Compound & Space group & System & Functional & Result \\
\hline
PbSnSe2 & R-3m & (11-20) surface, 8.5 Å film & PBE & ionisation energy 4.53 eV \\
LiInTi$_{2}$O$_{6}$ & R3, #146 & Al on the In site (AlIn), site fraction 1/4 & PBEsol & lattice constant a 5.074 Å; lattice parameter c 14.06 Å; average distance from the impurity site to the 6 nearest atoms 1.968 Å; lattice volume change on a per-atom basis -2.791 % \\